Task: estimate the r²SCAN+U result for CsNiF4 (P4/n, no. 85) (remark: the magnetic order is undecided).
Answer: net magnetic moment 0.17 μB/atom

Task: estimate the DFT (r2SCAN) result for Sm4Fe3PdO12 (P21/c, no. 14) (remark: 4f moments left out).
Answer: net magnetic moment 0.00 μB/atom